Simulation summary

transition-state theory on optB88-vdW//r²SCAN+rVV10 predicts that tetrakis(dimethylamido)hafnium adsorbed on a full inhibitor layer of (dimethylamino)trimethylsilane (bound by SiMe3(NMe2) + H* → SiC3H9* + C2H7N; 3.1 per nm²), less one molecule per cell, on monoclinic HfO2(-111) hydroxylated to 2.3 OH/nm² at terminal sites and 2.3 OH/nm² at bridging sites (simulation cell cross-section 1.31 nm²) (remark: not checked against measurements; the reference layer relaxed to a lower form; with estimated vibrations) has a log10[k_des,mol (s⁻¹)] at 150 °C of 9.1, a log10[k_des,mol (s⁻¹)] at 250 °C of 11.0 and a log10[k_des,mol (s⁻¹)] at 350 °C of 12.3.
r²SCAN+rVV10 predicts that the reaction Rh(acac)3 → Rh(acac)2* + acac* (Rh(acac)3 = tris(acetylacetonato)rhodium) on bare TiN(100) slab (simulation cell cross-section 1.78 nm²) has a shorter of the two scissile rhodium–oxygen bond distances at the transition state of 2.56 Å, a longer of the two scissile Rh–O bond lengths in the TS geometry of 3.68 Å, a lower bound for the imaginary normal-mode frequency of the first-order saddle point of 28 cm^-1 and a ZPE correction to the transition-state energy, relative to the separated reactants of -0.11 eV.
transition-state theory on optB88-vdW//r²SCAN+rVV10 gives the reaction Rh(acac)3 → C15H20O6Rh* + H* (by C-H scission; Rh(acac)3 = tris(acetylacetonato)rhodium) at a full inhibitor layer of aniline (bound by aniline → C6H6N* + ½ H2; 1.9 per nm²) on bare Ru(0001) (1.57 nm² cell, gas at 10 Pa) (remark: not checked against measurements; with estimated vibrations) an Arrhenius activation energy of the reaction from the adsorbed state at 250 °C of 0.66 eV, a base-10 logarithm of the unimolecular rate constant from the adsorbed state in s⁻¹ at 250 °C of 2.8, a log10 of the back-reaction rate constant in s⁻¹ at 250 °C of 5.5 and a log10 of the reactive uptake coefficient at 250 °C of -5.9.
transition-state theory on optB88-vdW//r²SCAN+rVV10 gives H2 adsorbed on methylated amorphous SiO2 (a model of SiOCH), with 2.8 Si-CH3 and 1.4 OH per nm², carrying the product of O-H* + Mo(cht)(CO)3 → O-Mo(CO)3(cht·H)* (1.45 nm² cell, gas at 10 Pa) (remark: not checked against measurements; one patch of a glass that a learned potential made; the precursor's own reaction is doubtful; the slab may have a lower form) a log10 of the equilibrium site occupancy (fraction of sites) by the intact molecule at 250 °C, neglecting reactions of -7.6.
r²SCAN+rVV10 predicts that the reaction [C4H9S]* + WCl5 → Cl* + [C4H9S]WCl4 at a full inhibitor layer of butanethiol (bound by BuSH → C4H9S* + ½ H2; 6.1 per nm²) on bare W(110) surface (simulation cell cross-section 1.48 nm²) (remark: an inhibitor lifts off the surface, over an unknown barrier; includes a rearrangement of the surface) has an atoms-in-molecules (AIM) charge of the reacting S atom at the transition state of -0.41 e and an atoms-in-molecules (AIM) charge of the reacting Cl atom at the transition state of -0.66 e.
r²SCAN+rVV10 gives the reaction HfCl4 → HfCl3* + Cl* at a full inhibitor layer of phenol (bound by phenol → C6H5O* + ½ H2; 4.7 per nm²), less one molecule per cell, on bare Cu(111) surface (simulation cell cross-section 1.48 nm²) (remark: not checked against measurements; the inhibitors move aside, over an unknown barrier) a reaction energy to the adsorbed products, relative to the separated reactants of -0.47 eV.